Computed values

formula & space group & system & theory & remark & result \\
\hline
monoclinic ZrO$_{2}$ & - & tantalum–magnesium defect pair ($\mathrm{Ta_{Zr}}$–$\mathrm{Mg_{Zr}}$), charge -2, spin 1/2, about C1 symmetry, nucleus: Zr with 7 O at 2.07 to 2.26 Å, 3.47 Å from the atom with the most spin & PBEsol on HSE06 geometries & hardly checked against measurements for such a metal; the isotropic part lacks core polarization & anisotropic component (A∥ − A$_{iso}$)/2 of the ⁹¹Zr hyperfine tensor -1.24 MHz \\
4H-SiC & P6$_{3}$mc & boron–boron defect pair ($\mathrm{B_{C}}$–$\mathrm{B_{C}}$), 4H polytype, charge 0, on the C site with 4 Si at 1.89 Å & r2SCAN & - & Si Bader charge (one atom, 1.4 Å from the defect center) 2.27 e; Si Bader charge (one atom, 2.4 Å from the defect center) 2.59 e; mean QTAIM charge q(Si) of 3 atoms 2.5 Å from the centre of the defect 2.60 e; mean QTAIM charge q(C) of 2 atoms 2.7 Å from the centre of the defect -2.72 e; mean QTAIM charge q(Si) of 2 atoms 3.3 Å from the centre of the defect 2.47 e; mean QTAIM charge q(C) of 2 atoms 3.5 Å from the centre of the defect -2.73 e \\
a Si dangling bond (backed by two Si and one Ge) near the interface of HfO2/SiO2 on Si0.75Ge0.25(001) strained to Si & - & 0.4 Å into the Si0.75Ge0.25 from interface 1, the upper (001) face of Si0.75Ge0.25 against SiO2, total charge 0, reaction: Si-H + HF → Si-F + H2 & HSE06 & one path at one site in one model; not checked against measurements & energy of the transition state relative to the final state 2.51 eV \\
insertion channel of the gas-phase SiF$_{2}$ + MoOCl$_{3}$ reaction leading to MoO(SiClF$_{2}$)Cl$_{2}$ & - & - & ωB97X-D3(BJ) & - & length of the reacting Mo–Cl bond in the first reactant 2.24 Å; Mo–Cl Mayer bond order in the first reactant (reacting bond) 1.09; Hirshfeld charge q_Mo in reactant 1 0.76 e \\
a-GaZnO (Ga:Zn = 1:5) & - & O atom (bonded to 4 Zn; 3.27 Å from the defect) at an O vacancy (charge +2; the missing O was bonded to 2 Ga and 1 Zn; nearest metals Ga at 1.9 Å, Zn at 2.2 Å, Zn at 3.3 Å, Zn at 3.5 Å and Zn at 3.5 Å) & r2SCAN & not checked against measurements; a learned potential made the glass; includes a lasting rearrangement of the glass; without the cell's charged background, about 0.2 eV higher per unit of positive charge; with the core hole its sign may differ & initial-state chemical shift of the O 1s binding energy from its mean in the defect-free film 0.22 eV; initial-state ΔBE(O 1s) vs. the same atom without the defect 0.06 eV \\
α-cristobalite SiO$_{2}$(101) surface with a single-silanol density of 4.9 nm⁻² & - & reaction O-WCl3(OH)* + H2O → O-WCl2(OH)2* + HCl (co-reactant's ligand exchange; following O-H* + WCl5 → O-WCl4* + HCl and then O-WCl4* + H2O → O-WCl3(OH)* + HCl; the grafted W is bonded to one O and one OH of the surface), 1.63 nm² cell & r²SCAN+rVV10 & - & q$_{Bader}$ of the reacting W atom at the TS 2.62 e; q$_{Bader}$ of the reacting Cl atom at the TS -0.45 e \\
otherwise clean GaSb(110) & - & reaction CH3* + H* → CH4(g) (recombinative desorption) at two bonded surface atoms (Ga-CH3 and Sb-H), 1.58 nm² cell & RPBE//r²SCAN+rVV10 & not checked against measurements & reaction energy including product desorption -0.85 eV; surface reaction energy excluding product desorption -0.72 eV; energy of desorption of the gaseous product -0.13 eV \\
a-Zn$_{2}$SiO$_{4}$ & - & reaction Si-O + NH3 → Si-NH2 + H-O of one molecule with one Si-O bond, at one 1.65 Å bond picked for a low product, with the attacked Si bonded to 4 O, and the leaving O to 1 Si and 2 Zn at angles of 119° and 123° to the bond, with the molecule beside it, before it reacts & r²SCAN+rVV10 & a learned potential made the glass; other bonds change too & Si···O separation of the attacked centre and the leaving atom 1.62 Å; distance from the molecule-derived N to the attacked Si site 3.05 Å; distance d(N–H) between the molecule's N and the H being transferred 1.02 Å; distance of the transferred hydrogen atom from the leaving oxygen atom 2.24 Å \\
o-HfO$_{2}$ & Pca2$_{1}$ & hydrogen–nitrogen defect pair ($\mathrm{H_{i}}$–$\mathrm{N_{O}}$), charge +1, spin 1/2, on the O site with 3 Hf at a mean 2.10 Å, about C1 symmetry, nucleus: Hf with 6 O at 2.05 to 2.20 Å, 1 N at 2.13 Å and 1 H at 2.56 Å, 2.13 Å from the atom with the most spin & DD-PBE0 on HSE06 geometries & this charge is never the stable one; the electron may be partly the host's own; the isotropic part lacks core polarization & ¹⁷⁷Hf isotropic hyperfine parameter a$_{iso}$ -16.9 MHz; ¹⁷⁷Hf anisotropic hyperfine parameter b (A∥ = a + 2b) 1.52 MHz \\
monoclinic (P21/c) ZrO2 with Al on 12.5% of the cation sites and compensating vacancies on 3.12% of the O sites & - & clamped to the polar phase's (001) plane at +2% biaxial strain, in its own lowest orientation, one quasi-random Zr28Al4O62 cell & r²SCAN+rVV10 & - & density ρ 5.493 g/cm3; effective polar phonon frequency 345 cm⁻¹ \\
amorphous phase of In-Ga-Zn-O with 1:1:4 cation stoichiometry & - & hydroxyl's H at interstitial H (charge -1; with two electrons trapped on metals) & r2SCAN & such values missed their lab check, which had only other elements; a learned potential made the glass; most sites may ionize in a larger cell; some sites aren't minima in HSE06; some sites include a lasting rearrangement of the glass; most sites are probably less stable than at charge +1 & ²H quadrupole coupling e²qQ/h (C_Q), average magnitude over the 4 sites with the H-bearing O bonded to 1 In and 2 Zn 0.230 MHz; mean abs(C_Q) of ²H over 7 sites where the attached O is coordinated by 3 Zn 0.222 MHz \\
amorphous phase of In-Ga-Zn-O with 3:1:1 cation stoichiometry & - & hydroxyl's O at interstitial H (charge +1) & LAK ΔSCF on r²SCAN geometries & a learned potential made the glass; some sites aren't minima in HSE06; some sites include a lasting rearrangement of the glass & O 1s binding energy shift scatter (1σ, 32 sites) 0.37 eV \\
reaction 3 Al(CH3CH(CH2)CH3)3(g) + 2 Ni(PF3)4(g) → Ni2Al3(s) + 9/2 CH3CH(CH3)CH3(g) + 9/2 CH3C(CH2)CH3(g) + 8 PF3(g) & - & - & optB88-vdW//rev-vdW-DF2 & this method missed its lab check, putting depositions too far uphill & electronic contribution to the reaction energy 1.08 eV; reaction free energy ΔG(T = 200 °C, p$_{i}$ = 1 bar for each gas) -8.49 eV; reaction free energy ΔG(T = 300 °C, p$_{i}$ = 1 bar for each gas) -10.32 eV; reaction free energy ΔG(T = 400 °C, p$_{i}$ = 1 bar for each gas) -12.12 eV \\
SiHCl$_{3}$/NiSi$_{2}$(111) (Si termination, CO precoverage 7.8 nm⁻²) & - & 1.15 nm² cell & optB88-vdW//rev-vdW-DF2 & the same calculation in rev-vdW-DF2 missed its lab check on clean surfaces; the surface itself rearranges; the layer rearranges into a lower form than its reference; the layer is metastable & adsorbate binding energy (negative = attractive) -0.59 eV; E$_{ads}$ − E$_{ads}$(clean surface), positive if weaker -0.08 eV \\
amorphous phase of In-Ga-Zn-O with 1:3:6 cation stoichiometry & - & O atom (neighbours Zn at 1.88 Å (which has 3 O), Ga at 1.94 Å (4 O), Zn at 2.04 Å (4 O), Zn at 2.22 Å (4 O); 2.75 Å from the defect) at an O vacancy (charge +2; the missing O was bonded to 4 Zn; nearest metals Zn at 2.1 Å, Zn at 2.6 Å, Zn at 2.8 Å, Zn at 2.9 Å and Ga at 3.5 Å), 1 eV broadening, energy scale calibrated to ZnO's measured peak & r²SCAN with a full core hole & not checked against measurements; a learned potential made the glass & O K-edge XAS peak cross-section (1st of 3 peaks) 1.17 Mb; O K-edge XAS peak cross-section (peak 2 of 3) 0.86 Mb; maximum cross-section of the 3rd of 3 peaks in the O K-edge absorption spectrum 0.51 Mb \\
hydroxylated rutile SnO2(110), with 4.7 terminal OH and 4.7 bridging OH per nm² & - & ordered monolayer of the aminosilane C10H17NSi (O-H* + R-SiMe2(NMe2) → O-SiMe2R* + HNMe2, R = phenyl), 3.11 molecules per nm², 2 per cell & rev-vdW-DF2 & this kind of calculation missed its lab check; sensitive to the slab's thickness & monolayer height, measured from the uncoated surface's highest atom to the molecules' highest atom with H omitted 5.5 Å \\